scalar-relativistic LDA predicts that an isolated neutral Nb–I atom pair (lowest-energy state found, zero impact parameter, as a function of c.m. collision energy) (remark: not checked against measurements) has a distance of closest approach (at 1000 eV) of 0.706 Å and a distance of closest approach (at 3000 eV) of 0.505 Å.
scalar-relativistic ωB97M-V gives an isolated neutral C–O atom pair (lowest-energy state found, zero impact parameter, as a function of c.m. collision energy) (remark: not checked against measurements) a distance of closest approach (at 1 eV) of 0.823 Å, a distance of closest approach (at 3 eV) of 0.807 Å, a distance of closest approach (at 10 eV) of 0.761 Å, a distance of closest approach (at 30 eV) of 0.679 Å, a distance of closest approach (at 100 eV) of 0.542 Å and a distance of closest approach (at 300 eV) of 0.3825 Å.
scalar-relativistic Hartree-Fock predicts that an isolated pair of neutral He and Cl atoms (lowest electronic state found, head-on collision, by centre-of-mass energy) (remark: not checked against measurements) has a distance of closest approach (at 1000 eV) of 0.1832 Å and a distance of closest approach (at 3000 eV) of 0.0928 Å.
scalar-relativistic ωB97M-V predicts that an isolated pair of neutral Be and Kr atoms (lowest electronic state found, head-on collision, by centre-of-mass energy) (remark: not checked against measurements) has a distance of closest approach (at 1000 eV) of 0.334 Å and a distance of closest approach (at 3000 eV) of 0.1957 Å.
scalar-relativistic Hartree-Fock predicts that an isolated pair of neutral Ca and Bi atoms (lowest electronic state found, head-on collision, by centre-of-mass energy) (remark: not checked against measurements; lacks spin-orbit coupling, which matters here) has a distance of closest approach (at 1 eV) of 2.562 Å, a distance of closest approach (at 3 eV) of 2.286 Å, a distance of closest approach (at 10 eV) of 1.901 Å, a distance of closest approach (at 30 eV) of 1.552 Å and a distance of closest approach (at 100 eV) of 1.203 Å.
scalar-relativistic Hartree-Fock gives an isolated neutral Mg–Ni atom pair (lowest-energy state found, zero impact parameter, as a function of c.m. collision energy) (remark: not checked against measurements) a distance of closest approach (at 3000 eV) of 0.2875 Å.
scalar-relativistic MP2 predicts that an isolated pair of neutral Ar and Ta atoms (lowest electronic state found, head-on collision, by centre-of-mass energy) (remark: not checked against measurements; lacks spin-orbit coupling, which matters here) has a distance of closest approach (at 1 eV) of 2.257 Å, a distance of closest approach (at 3 eV) of 1.967 Å, a distance of closest approach (at 10 eV) of 1.666 Å, a distance of closest approach (at 30 eV) of 1.383 Å and a distance of closest approach (at 100 eV) of 1.080 Å.
scalar-relativistic Hartree-Fock predicts that an isolated Rb⁰–Rb⁰ atom pair (lowest-energy state found, zero impact parameter, as a function of c.m. collision energy) (remark: not checked against measurements) has a distance of closest approach (at 1 eV) of 3.009 Å, a distance of closest approach (at 3 eV) of 2.453 Å, a distance of closest approach (at 10 eV) of 1.987 Å, a distance of closest approach (at 30 eV) of 1.607 Å, a distance of closest approach (at 100 eV) of 1.212 Å and a distance of closest approach (at 300 eV) of 0.899 Å.
scalar-relativistic CCSD(T) gives an isolated neutral Be–Al atom pair (lowest-energy state found, zero impact parameter, as a function of c.m. collision energy) (remark: not checked against measurements) a distance of closest approach (at 1 eV) of 1.836 Å, a distance of closest approach (at 3 eV) of 1.594 Å, a distance of closest approach (at 10 eV) of 1.266 Å, a distance of closest approach (at 30 eV) of 0.912 Å, a distance of closest approach (at 100 eV) of 0.615 Å and a distance of closest approach (at 300 eV) of 0.4157 Å.
scalar-relativistic ωB97M-V predicts that an isolated neutral Ru–Pd atom pair (lowest-energy state found, zero impact parameter, as a function of c.m. collision energy) (remark: not checked against measurements) has a distance of closest approach (at 1 eV) of 1.911 Å, a distance of closest approach (at 3 eV) of 1.811 Å, a distance of closest approach (at 10 eV) of 1.611 Å, a distance of closest approach (at 30 eV) of 1.395 Å, a distance of closest approach (at 100 eV) of 1.139 Å and a distance of closest approach (at 300 eV) of 0.916 Å.
scalar-relativistic ωB97M-V predicts that an isolated pair of neutral Al and Te atoms (lowest electronic state found, head-on collision, by centre-of-mass energy) (remark: not checked against measurements) has a distance of closest approach (at 1000 eV) of 0.545 Å and a distance of closest approach (at 3000 eV) of 0.3667 Å.
scalar-relativistic ωB97M-V gives an isolated pair of neutral Cl and Mn atoms (lowest electronic state found, head-on collision, by centre-of-mass energy) (remark: not checked against measurements) a distance of closest approach (at 1 eV) of 1.634 Å, a distance of closest approach (at 3 eV) of 1.557 Å, a distance of closest approach (at 10 eV) of 1.396 Å, a distance of closest approach (at 30 eV) of 1.179 Å, a distance of closest approach (at 100 eV) of 0.904 Å and a distance of closest approach (at 300 eV) of 0.695 Å.